polar orthorhombic ZrO2, palladium at an interstitial site (Pd_i); r2SCAN with HSE06 band edges (remark: a lower state may be missing; less sure for a partly filled d or f shell; an unsure finite-size correction; the host's gap may be too narrow); E(4+/2+) - E_VBM: 1.29 eV; E_CBM - E(4+/2+): 4.20 eV